Simulation summary

monoclinic K₂Mn₂TeO₆ in C2/m / r²SCAN+U / net magnetic moment: 0.0 μB/atom